Simulation summary

the reaction Rh(acac)(cod)* → Rh(cyclo[CH2CH2CHCHCH2CHCHCH])(acac)* + H* on Rh(111) precovered with 15.9 Zn per nm², 1.57 nm² cell, acac: acetylacetonate, cod: 1,5-cyclooctadiene by r²SCAN+rVV10//rev-vdW-DF2 (remark: the same calculation in rev-vdW-DF2 missed its lab check on clean surfaces' barriers; the slab's lower magnetic state isn't used; it binds differently on the clean surface) -> ΔEa,app (covered − clean), with gas-phase reference states 3.10 eV
a-SiO2 slab carrying 1.4 free OH per nm² of surface, etch step (*O)2SiF2 + HF(g) → (*O)SiF3 + *OH (HF breaking the Si-O back bond, with a neighbouring group of the surface as the proton's relay; once the site has reacted with 1 HF), at the Si that starts bonded to F at 1.58, F at 1.58, O at 1.59 and O at 1.60 Å, whose 1.60 Å bond breaks, 1.45 nm² cell by transition-state theory on HSE06-D3(BJ)//r²SCAN+rVV10 (remark: r2SCAN+rVV10 missed its lab check on barriers; in some methods the barrier is that of a needless saddle; one patch of a glass that a learned potential made; one site of one small amorphous model; other bonds change too; the surface is metastable, as it has a lower form) -> log10 of the elementary-step rate constant in s⁻¹ from the adsorbed state at T = 25 °C -10.2, log10 of the elementary-step rate constant in s⁻¹ from the adsorbed state at T = 600 °C 5.0
amorphous In-Ga oxide (In:Ga = 3:1), O atom (bonded to 4 In; 2.42 Å from the defect) at an O vacancy (charge +2; the missing O was bonded to 4 In; nearest metals In at 2.2 Å, In at 2.4 Å, In at 2.7 Å, In at 2.7 Å and In at 3.3 Å) by DFT (r2SCAN) (remark: not checked against measurements; a learned potential made the glass; includes a lasting rearrangement of the glass; without the cell's charged background, about 0.2 eV higher per unit of positive charge; with the core hole its sign may differ) -> initial-state O 1s core-level binding energy shift relative to the O average in the defect-free film 0.32 eV, initial-state ΔBE(O 1s) vs. the same atom without the defect 0.52 eV
NbLiO3 (R3c), LiNbO3-type structure, in hydrostatic tension by DFT (r2SCAN) (remark: past the first instability in r2SCAN) -> Li-O bond length (most elongated bond) at an average linear strain of 4% 2.320 Å
wurtzite GaN (P63mc), S on N's site next to Sc on Ga's site, charge +1, C3v symmetry, local vibrational mode: the highest of 2, 2-fold degenerate, in a phonon gap by DFT (r2SCAN) (remark: its lab check passed, but had no case like this) -> harmonic isotope shift for ³²S → ³⁴S at the S atom of the defect -8.8 cm^-1
Ru(0001), with a quarter layer of O in hcp hollows (2×2), surface O atom (bonded to 3 Ru, and to Mo of the adsorbate; 0.2 Å above the adsorbate-free surface's top heavy atom) beside intact adsorbed Mo(NtBu)2(NMe2)2, coverage 0.57 per nm² by PBEsol ΔSCF on r²SCAN+rVV10 geometries (remark: its lab check passed, but had no case like this) -> binding energy of the O 1s photoemission line (zero at the Fermi level, calibrated using one measured line) 530.87 eV
the aqueous cleavage of the Ge-O bond of GeF3-OSi(OH)3 (a cluster model of a silicate of Ge) by H3PO4, 3 further explicit waters, etchant at 1 mol/L, associative path by ωB97M-V/SMD//B3LYP-D4 (remark: this method missed its lab check) -> ΔG of the reactant complex vs. separated reactants (25 °C) 13.7 kJ/mol, free energy of intermediate 1 (adduct) at 25 °C with respect to the separated reactants 8.6 kJ/mol, free energy of the hydrogen-transfer transition state TS2 with respect to the isolated reactants at 25 °C 13.0 kJ/mol, G(INT2, adduct) − G(separated reactants) at 25 °C -35.5 kJ/mol, ΔG(isolated reactants → TS3) at 25 °C with the Ge-O bond forming in TS3 -16.1 kJ/mol, Int3 adduct free energy vs. free reactants (25 °C) -55.9 kJ/mol
hydroxylated monoclinic HfO2(001), with 7.6 bridging OH per nm², reaction O-H* + O-Si(SiCl3)Cl2* → (O)2Si(SiCl3)Cl* + HCl (later ligand exchange; following O-H* + Si2Cl6 → O-Si(SiCl3)Cl2* + HCl; the grafted Si is bonded to two O and one OH of the surface; SiCl3 = trichlorosilyl), 1.06 nm² cell by HSE06-D3(BJ)//r²SCAN+rVV10 (remark: r2SCAN+rVV10 missed its lab check on barriers; the path ends above the lowest product, and the step's own rise may be far lower; the products lie above the transition state; the saddle covers only part of the step; the saddle may be that of another motion) -> overall barrier height including desorption, max(Ej − Ei) over all states i and later states j 2.22 eV
bare 4H-SiC(11-20), surface Si atom (bonded to 3 C, and to Cl of the adsorbate; 0.1 Å below the adsorbate-free surface's top heavy atom; Si-C 1.78 to 1.87 Å, Si-adsorbate Cl 2.21 Å) beside intact adsorbed HfCl4, coverage 0.93 per nm² by HSE06 ΔSCF on r²SCAN+rVV10 geometries (remark: its lab check passed, but had no case like this) -> Si 2p3/2 BE (vs. E_vac of the adsorbate-free surface, one-point calibration to experiment) 106.33 eV, ΔEB(Si 2p3/2) relative to the substrate line 0.77 eV
SiH3I(ads) → SiH2I(ads) + H(ads) on CoSi2(110) with mixed Co/Si termination by r²SCAN+rVV10//rev-vdW-DF2 (remark: not checked against measurements) -> surface reaction energy ΔE, each adsorbate in its own cell -0.12 eV
amorphous In-Ga oxide (In:Ga = 2:1), In atom (bonded to 6 O at 2.12 to 2.63 Å), defect-free, quenched sample 3 by DFT (r2SCAN) (remark: such values missed their lab check, which had only other elements; a learned potential made the glass) -> ¹¹⁵In quadrupolar coupling constant C_Q -194 MHz, asymmetry parameter η of the electric field gradient tensor 0.87
α-Al2O3 (R-3c), complex of a hafnium substitutional on aluminum and an aluminum vacancy defect, charge 0, spin 1, about C1 symmetry, nucleus: O with 4 Al at 1.85 to 2.10 Å, 5.55 Å from the atom with the most spin by hybrid DFT (HSE06) -> ¹⁷O principal hyperfine coupling constant (smallest in magnitude) -5.57 MHz, ¹⁷O principal hyperfine coupling constant (middle by magnitude) -5.68 MHz, ¹⁷O A-tensor eigenvalue of largest magnitude -42.5 MHz, core spin-polarisation contribution to A_iso(¹⁷O) 10.0 MHz
amorphous InGaZnO_x (In/Ga/Zn molar ratio 1/3/2), nearest metal to an H on metal at interstitial H (charge -1) by HSE06 on r²SCAN geometries (remark: such values missed their lab check; a learned potential made the glass; some sites include a lasting rearrangement of the glass; most sites probably have a lower form) -> absolute ⁷¹Ga C_Q (mean of 12 sites where that metal is Ga) 20.6 MHz, ⁷¹Ga QCC magnitude (C_Q), min. of 12 sites where the metal is Ga 7.2 MHz, largest magnitude of the ⁷¹Ga quadrupole coupling constant C_Q over 12 sites where the metal is Ga 41.3 MHz, 1σ spread of the ⁷¹Ga NQCC (C_Q, absolute value) across 12 Ga-occupied sites 8.2 MHz, mean absolute ⁷¹Ga quadrupolar coupling constant C_Q for the 5 GaO_3H_1 sites 21.1 MHz, mean absolute ⁷¹Ga quadrupolar coupling constant C_Q for the 6 GaO_4H_1 sites 21.0 MHz
the fourth transition state in the aqueous cleavage of the Ge-N bond of GeF3-NHGe(OH)3 (a cluster model of the oxidised surface of a nitride of Ge) by HF, 3 further explicit waters, etchant at 1 mol/L, associative path; at this point: Ge-F forms and H transfer by B3LYP-D4/C-PCM -> Ge–N distance to the leaving group 1.978 Å, unsigned wavenumber of the imaginary mode 62 cm^-1, length of the forming Ge–F bond 2.823 Å, attack angle relative to the bond to the leaving group 69 degrees
a single Ir adatom at an A step (with a square microfacet), with Ru in every second site of its edge, of Ir(111) by transition-state theory on RPBE with PBEsol's prefactor (remark: the same calculation in r2SCAN+rVV10 missed its lab check on barriers; the added element's arrangement is assumed; the prefactor is assumed, and may be tenfold off) -> step-down rate per path via exchange with a step-edge atom at 25 °C 5.8e+06 s⁻¹, step-down rate per path via exchange with a step-edge atom at 250 °C 1.6e+09 s⁻¹
thermal ALD of IrAl on Al/Ir-terminated IrAl(110) from Ir(Me-amd)(CO)2, then Al(C2H5)3, doses: 10 Pa for 2 s then 100 Pa for 10 s, with 5 s purges, Me-amd: N,N'-dimethylacetamidinate by a mean-field microkinetic model on optB88-vdW//rev-vdW-DF2 (worse than guessing on published processes) (remark: this model missed its lab check; growth from the precursor alone may be false; the precursor already loosens a ligand as it lands; the model has no sink for the precursor's carbon, so any that stays limits growth; unlimited, CVD-like growth from an endless supply of gas, off the film's composition, with solid C favoured; not yet steady) -> net areal density of Al atoms added per cycle at 200 °C 0.022 atoms/nm², net areal density of Ir atoms added per cycle at 200 °C 9.3 atoms/nm²
formerly bare Cu2O(111) after exchanging 7.3 O per nm² for Cl at 2 Cl per O, removal of one surface atom as CuCl(g), 1.24 nm² cell by rev-vdW-DF2//r²SCAN+rVV10 (remark: not checked against measurements; a rebuilt layer, which a real surface needn't reach; an upper bound) -> energy cost of removal at the easiest site found, with any ligands abstracted from the surface 2.13 eV
the gas-phase ligand exchange Ru(C2H5)Cp(CO)2 + SiH(CH3)3 → RuHCp(CO)2 + Si(CH2CH3)(CH3)3 by transition-state theory with Eckart tunneling on PBE0-D3(BJ)//ωB97X-D3(BJ) (remark: not checked against measurements; part of the path wasn't followed, so the barrier may be higher) -> decadic logarithm of the reaction rate constant in cm³ per molecule per second at 100 °C in the high-pressure limit -41.3, decadic logarithm of the reaction rate constant in cm³ per molecule per second at 200 °C in the high-pressure limit -35.9, decadic logarithm of the reaction rate constant in cm³ per molecule per second at 300 °C in the high-pressure limit -32.4, decadic logarithm of the reaction rate constant in cm³ per molecule per second at 400 °C in the high-pressure limit -29.8
Cu (Fm-3m), Cl randomly substituted for Cu, 12.0 per 100 lattice sites by DFT (PBEsol) (remark: the lattice partly rebuilt itself on relaxing; a cell changed shape, which a film might not allow) -> density of states at the Fermi level 0.27 states/(eV atom)
interstitial O near the interface of SiO2 on 4H-SiC(1-100), 0.1 Å into the amorphous SiO2 from interface 2, bonded to 3 Si at charge +2, bonded to 2 Si at charge -2, Fermi level at the VBM of 4H-SiC, against O2 molecules by HISS (remark: one site in one model; its rebonding leaves an atom further out short of a bond; not checked against measurements) -> ΔHf (q = -1) 2.18 eV
CF2 adsorption on the bare tetragonal-phase SrTiO3(001) slab, SrO termination, coverage 0.83 per nm², reacted: split into CO (with O from the surface, on Sr), F (on Sr and Ti) and F (on Sr), 2 C-F bonds opened by RPBE-D3//r²SCAN+rVV10 (remark: not checked against measurements; the real surface's reconstruction is left out; other products may be lower) -> reactive adsorption energy from the gas (negative if exothermic) -4.91 eV
beta-Si3N4 (0001) (clean surface), surface Si atom (bonded to 3 N, and to Cl of the adsorbate; 0.1 Å below the adsorbate-free surface's top heavy atom) beside the adsorbed product of the step SiCl3* → SiCl2* + Cl* (earlier: Si2Cl6 dissociates at its bond to SiCl3; SiCl3 = trichlorosilyl), coverage 0.67 per nm² by r²SCAN ΔSCF on r²SCAN+rVV10 geometries (remark: its lab check passed, but had no case like this; the surface is metastable, as it has a lower form; the product may have lower forms) -> Si 2p3/2 BE (vs. E_vac of the adsorbate-free surface, one-point calibration to experiment) 106.57 eV, ΔEB(Si 2p3/2) relative to the substrate line -0.24 eV, Si 2p3/2 core-level shift excluding final-state screening, relative to the same line of the substrate -0.26 eV, relaxation contribution to the Si 2p3/2 chemical shift with respect to the substrate peak 0.02 eV
amorphous HfO2 on an amorphous SiO2 substrate, Hf atom (bonded to 7 O at 2.02 to 2.71 Å; bonded to the added O; 1.6 Å into the amorphous HfO2 from the interface) at interstitial O (charge 0; 1.8 Å into the amorphous HfO2 from the interface) in a stack by r²SCAN ΔSCF on HSE06 geometries (remark: atoms' shifts narrowly missed their lab check; one small model of the interface; includes a wider rearrangement of the stack; atoms move off their sites; the frozen core made Hf's shifts 21% too large in test molecules) -> ΔBE (Hf 4f, same atom, with defect minus without) 0.19 eV
the gas-phase ion-pair formation e⁻ + PH2(NiPr2) → PH2⁻ + NiPr2⁺ (rearranged) + e⁻ by r²SCAN-D4//ωB97X-D3(BJ) (remark: not checked against measurements) -> thermochemical threshold Eth(0 K) 6.01 eV
NiSi (Pnma), lanthanum substitutional on nickel by DFT (r2SCAN) -> QTAIM atomic charge q(La) 1.17 e, La magnetic moment 0 μ_B, V_rel 27.8 Å³, closest La-Ni contact 2.60 Å, closest La-Si contact 2.75 Å
ligand redistribution Pt(CH2CHCH2)2(g) + AlH3(g) → PtH(CH2CHCH2)(g) + AlH2(CH2CHCH2)(g) by transition-state theory with Eckart tunneling on ωB97M-V//ωB97X-D3(BJ) (remark: not checked against measurements; in ωB97M-V at 300 °C it's limited by the products' separation, so only an upper bound; a lower saddle may exist; overstated, as the saddle lies below the reactants; the pair may be trapped as a complex) -> log10 per-collision reaction probability (HPL, 100 °C) -8.8, log10 per-collision reaction probability (HPL, 200 °C) -6.3, log10 per-collision reaction probability (HPL, 300 °C) -4.7, log10 per-collision reaction probability (HPL, 400 °C) -3.6
W (Pm-3n), interstitial boron atom, under 1 bar each of B2H6 and H2, if no compound forms by PBEsol on rescaled r²SCAN geometries (remark: the same calculation in r2SCAN missed its lab check on heats of solution) -> log10 of the equilibrium concentration of dissolved B in atoms per host atom at 100 °C -17.1, log10 of the equilibrium concentration of dissolved B in atoms per host atom at 400 °C -7.0, log10 of the equilibrium concentration of dissolved B in atoms per host atom at 800 °C -2.2
wurtzite AlN, complex of a magnesium substitutional on aluminum and a zirconium substitutional on aluminum, in its lowest form at each charge by hybrid DFT (HSE06) (remark: not checked against measurements) -> formation energy relative to the unstrained crystal at -1.5% hydrostatic volume strain, charge -1, Fermi energy at the valence band edge 281 meV, formation energy relative to the unstrained crystal at +1.5% hydrostatic volume strain, charge -1, Fermi energy at the valence band edge -276 meV, change in defect formation energy at -2% biaxial strain in the (001) plane for charge state -1, with the Fermi level at the VBM 982 meV, change in defect formation energy at +2% biaxial strain in the (001) plane for charge state -1, with the Fermi level at the VBM -992 meV, formation enthalpy change of the defect in charge state -1 with uniaxial loading along [100] to -1% strain, preferred orientation, Fermi energy at the valence-band edge 166 meV, formation enthalpy change of the defect in charge state -1 with uniaxial loading along [100] to +1% strain, preferred orientation, Fermi energy at the valence-band edge -189 meV
4H-SiC (P63mc) with Mn on 1.56% of the Si sites (7.6×10²⁰ cm⁻³), periodic array of neutral dopants, site beside 4 C (quasi-cubic), at the undoped r2SCAN lattice, site symmetry 3m, no spin-orbit coupling by LAK on r²SCAN geometries (remark: not checked against measurements; another form is close in energy, and other methods may prefer it; the conduction band edge is ill-defined) -> doping-induced shift of the lowest sublevel of the split Ec (minority spin, ↓) -0.174 eV, minority-spin CB edge spectral weight in the lowest split component 47 %, ΔE on doping, 2nd-lowest split CBM level (minority spin) 0.100 eV, spectral weight of the 2nd-lowest sublevel of the split CB edge for minority spin 29 %, doping-induced shift of the third-lowest level into which the conduction band edge splits, minority spin 0.425 eV, minority-spin spectral weight of the third-lowest split conduction-band-edge level 8 %
m-ZrO2, palladium substitutional on zirconium, charge +1, spin 1/2, about C1 symmetry, nucleus: Pd with 6 O at 1.94 to 2.11 Å, part of the defect, 2.0 Å from the atom with the most spin by hybrid DFT (HSE06) (remark: a lower, rearranged state exists) -> site spin magnetisation (Voronoi-cell integration) 0.052 electrons, integrated s spin density inside the atomic PAW sphere -0.001 electrons, PAW-sphere p spin population of the atom -0.003 electrons, d-orbital spin population in the atom's PAW sphere 0.055 electrons
α-Ge, complex of a substitutional nitrogen impurity and an interstitial oxygen atom, at the measured lattice, charge 0, spin 1/2, about C1 symmetry, nucleus: N with 3 Ge at 1.92 to 1.97 Å, part of the defect, 3.03 Å from the atom with the most spin by PBEsol on HSE06 geometries -> isotropic part of the nitrogen-14 hyperfine tensor 40.4 MHz, axial part b of the ¹⁴N hyperfine interaction (A∥ = a_iso + 2b) 2.97 MHz, e²Qq/h (¹⁴N) -3.16 MHz, site spin magnetisation (Voronoi-cell integration) 0.085 electrons
the reaction SiH3CH3* → SiH2CH3* + H* on Ni-terminated δ-Ni2Si(100) (axes b < a < c) precovered with 2.9 PF3 per nm², 1.05 nm² cell by RPBE//rev-vdW-DF2 (remark: the layer rearranges into a higher form than its reference, and a lower one may exist) -> reverse Ea relative to isolated adsorbed products 0.68 eV, transition-state energy referenced to the vapor-phase reactant -0.38 eV, ΔEa,app (covered − clean), with gas-phase reference states 0.49 eV